First-principles data

- LiPS [P21/m]: optPBE-vdW volume per atom 19.2 Å^3/atom